Crystal	Theory	Remark	Migration barrier of the Ir_Rh–V_Rh complex [eV]
iridium diffusing through bulk rhodium	r2SCAN	this method missed its lab check	2.29